Simulation summary

compound  space group  case  functional  remark  result
zinc-blende ZnSe  F-43m, #216  vacancy–nitrogen complex (V_{Se}–N_{Se}), charge +1, Cs symmetry, local vibrational mode: the 3rd highest of 4, mainly a stretch of Zn-N  r2SCAN  the structure may be metastable in r2SCAN  change in harmonic vibrational frequency on ¹⁵N labelling of the ¹⁴N atom of the defect -15.4 cm⁻¹
amorphous In-Ga-Zn oxide (In:Ga:Zn = 5:1:3)  -  In atom (bonded to 6 O; 2.07 Å from the defect) at an O vacancy (charge +2; the missing O was bonded to 2 In and 2 Zn; nearest metals In at 2.1 Å, Zn at 2.4 Å, In at 2.6 Å, Zn at 2.8 Å and Zn at 2.8 Å)  r2SCAN  not checked against measurements; a learned potential made the glass; includes a lasting rearrangement of the glass; without the cell's charged background, about 0.2 eV higher per unit of positive charge; with the core hole its sign may differ  In 1s binding energy shift in the initial-state approximation, relative to the In mean in the pristine film 0.32 eV; initial-state In 1s core-level shift (CLS) from the same atom's binding energy in the pristine structure 0.36 eV
dissociation of SiCl4* into SiCl3* and Cl* on the Si-terminated (112) surface of tetragonal WSi2 precovered with 8.0 Cl atoms/nm²  -  slab cell with a surface area of 1.24 nm²  RPBE//rev-vdW-DF2  the surface itself rearranges; the layer has a lower arrangement that the search missed; the barrier may be too high, as the path starts above the reactants' lowest state; the layer rearranges into a higher form than its reference, and a lower one may exist; may include a further rebuilding of the surface; the reactant is unbound in this method, so this means little  intrinsic activation energy of the surface step, from the adsorbed reactant 4.51 eV
aqueous oxidation of the Si-Si bond of SiH3-SiH3 (a cluster model of silicon) by H2O2 with HCl  -  extra explicit H2O: 3, etchant: 1 M and preassociated, oxidation: multistep  LC-ωPBE-D3(BJ)/SMD//B3LYP-D4  this method missed its lab check; the vibrations don't confirm a saddle  ΔG‡(25 °C, largest rise from reactants or any earlier minimum) 146.1 kJ mol⁻¹; decadic logarithm of the Eyring–Polanyi rate per bond in s⁻¹ at 25 °C with the pre-formed etchant complex at 1 mol dm⁻³ -12.8
reaction Zr(CH3)Cp2* → Zr(CH3)(Cp)* + (Cp)* on Al-terminated D023-ZrAl3(110)  -  -  harmonic transition-state theory on optB88-vdW//rev-vdW-DF2  the same calculation in rev-vdW-DF2 missed its lab check on barriers; the barrier may be far too high, as the path may not begin at the reactant's lowest pose  log10 k_fwd (s⁻¹) at 200 °C 4.5; log10 k_fwd (s⁻¹) at 300 °C 6.0; log10 k_fwd (s⁻¹) at 400 °C 7.1; log10(k_rev/s⁻¹) at 300 °C, per site at unit coverages 2.6
RuTi  Pm-3m  Cl migration by the interstitial mechanism, under 1 bar each of HCl and H2, as if the solution stayed dilute and no compound formed  RPBE + harmonic transition-state theory on rescaled r2SCAN geometries and vibrations  not checked against measurements  base-10 logarithm of the permeability in atoms per meter per second at 100 °C -80.0; base-10 logarithm of the permeability in atoms per meter per second at 400 °C -36.7; base-10 logarithm of the permeability in atoms per meter per second at 800 °C -16.5
single Ge_ad on Si(111) with all top-layer Si atoms singly F-terminated  -  -  HSE06+D3(BJ)//r2SCAN+rVV10  not checked against measurements; the adatom is metastable, as it's lower once it enters or rearranges the surface; an idealized termination  adatom adsorption energy, E_ads = E(slab+atom) − E(slab) − E(atom) -0.909 eV
trimethylsilylated α-cristobalite SiO2(101) (2.4 OSiMe3/nm², 2.4 OH/nm²)  -  F atom (in a molecule with no bond to the surface; bonded to Cl; accepting an H bond from O; one of 2 alike) of intact adsorbed ClF3, θ = 0.61 nm⁻²  r2SCAN on r2SCAN+rVV10 geometries  one of several forms of this termination; at best metastable, as a reacted form is lower  Bader charge on F in the ground state -0.53 e; Bader charge of F with the core hole (hole charge included) 0.05 e; screening electrons gained by the adsorbate with the core hole (Bader count, which overstates charge transfer) 0.19; spread of the F 1s initial-state shifts across like atoms (highest minus lowest) 0.37 eV
amorphous phase of In-Ga-Zn-O with 2:3:1 cation stoichiometry  -  Ga atom (bonded to 4 O; 3.76 Å from the defect) at an O vacancy (charge +2; the missing O was bonded to 1 In, 1 Ga and 1 Zn; nearest metals Zn at 1.7 Å, Ga at 1.9 Å, In at 2.3 Å, Ga at 3.5 Å and Ga at 3.8 Å)  r2SCAN  such values missed their lab check; a learned potential made the glass  C_Q(⁷¹Ga) -14.2 MHz; η (EFG) 0.74
low-density amorphous InGaZnO4 (5.24 g/cm³)  -  In atom (neighbours O at 2.05, 2.07, 2.14, 2.16 and 2.20 Å; nearest metal Zn at 3.04 Å; 5.11 Å from the defect) at an O vacancy with one H 2.5 Å away (charge 0; as H on metal; the missing O was bonded to 1 Ga and 2 Zn; the metals nearest to the vacant site are Ga at 1.7 Å, Zn at 1.8 Å, Zn at 2.2 Å, Ga at 3.5 Å and Zn at 3.6 Å)  LAK on r2SCAN geometries  a learned potential made the glass; this form is never the stable one in HSE06  local s spin magnetization inside the PAW sphere 0.002 electrons; atomic p spin population (PAW sphere) 0.002 electrons; d contribution to the atomic spin moment inside the PAW sphere 0.001 electrons
formation of AlI2* and I* from AlI3* on the Al/Sc-terminated Al3Sc(111) slab with N(CH3)2 preadsorbed at a surface density of 4.3 nm⁻²  -  slab cell with a surface area of 1.16 nm²  optB88-vdW//rev-vdW-DF2  the same calculation in rev-vdW-DF2 missed its lab check on clean surfaces' barriers; the layer rearranges into a higher form than its reference, and a lower one may exist; any barrier to entering the layer is left out  transition-state energy relative to the gas-phase reactant -0.27 eV
gas-phase dissociative ionization e⁻ + InH2(SMe) → InH2 + SMe⁺ (rearranged) + 2 e⁻  -  -  PBE0-D3(BJ)//ωB97X-D3(BJ)  not checked against measurements  thermochemical threshold at 0 K 11.05 eV
elementary step Al(CH3)2Cl* → Al(CH3)2* + Cl* on CoAl(110) (Al/Co termination) precovered with 6.6 Cl nm⁻²  -  slab cell with a surface area of 0.91 nm²  rev-vdW-DF2  this method missed its lab check on clean surfaces' barriers; an adsorbed state may be short-lived; the program warned about an electronic state; the layer rearranges into a higher form than its reference, and a lower one may exist; no saddle, and the path may rise further  E_a along the proposed path (from the adsorbed reactant) 0.45 eV
gaseous AlMeI2  -  name: diiodo(methyl)aluminium  binary-encounter-Bethe (BEB) theory on Hartree-Fock orbitals with an ωB97M-V threshold  this method missed its lab check  maximum total ionisation cross section by electron impact 16.1 Å²
Ni(CH2CHCH2)2 on the Ni-terminated (100) surface of δ-Ni2Si (axes b < a < c) bearing 7.6 H atoms per nm²  -  slab cell with a surface area of 1.05 nm²  RPBE//rev-vdW-DF2  the same calculation in rev-vdW-DF2 missed its lab check on clean surfaces; it binds differently on the clean surface  weakening of adsorption relative to the clean surface (positive if weaker) 0.66 eV
non-crystalline Y2Si2O7  -  one Ne atom, at one cell's bottleneck, in a ring of 3 Y, 1 Si and 4 O atoms, centred 1.74 Å from the nearest atom of the undisturbed glass, closest contact Ne to O 2.27 Å  r2SCAN+rVV10  a learned potential made the glass; bonds of the glass change  hop distance over the barrier 4.5 angstrom; maximum host-atom displacement between the endpoints of the migration step 0.3 angstrom; single-jump E_a from the less stable side (coarser settings) 0.94 eV; ΔE‡ for that one hop from the deeper to the shallower site (coarser settings) 1.35 eV